{"formula": "La2OSeF2", "sg": "R-3m, #166", "case": "absolute temperature 600 K", "xc": "DFT (r2SCAN)", "a-axis lattice thermal conductivity [W/(m K)]": 2.1, "κ_L,b [W/(m K)]": 2.1, "κ_L along c [W/(m K)]": 1.3}
{"formula": "PdGaTeO6", "sg": "C2/c, #15", "case": "absolute temperature 300 K", "xc": "DFT (r2SCAN)", "a-axis lattice thermal conductivity [W/(m K)]": 14, "κ_L,b [W/(m K)]": 14, "κ_L along c [W/(m K)]": 11}